Crystal & Symmetry & Theory & Result \\
\hline
Al2IrO6 & #150 & r²SCAN & calculated least direct gap 0.71 eV \\
In3AsS3 & Cm & HSE06 & calculated least direct gap 1.27 eV; calculated band gap with spin-orbit coupling 1.17 eV \\
BaPb3Te4 & Cmmm & HSE06 & calculated least direct gap 1.49 eV; calculated band gap with spin-orbit coupling 0.47 eV \\
BaSeO4 & #62 & HSE06 & calculated least direct gap 6.23 eV \\